Simulation summary

crystal	symmetry	case	method	static εr
LiGaMo2O8	P-1	-3.6% biaxial strain in the (010) plane, other dimensions held	r2SCAN	9.7
ordered Mg0.5Zn0.5O	P3m1	at 5 GPa	PBE	7.3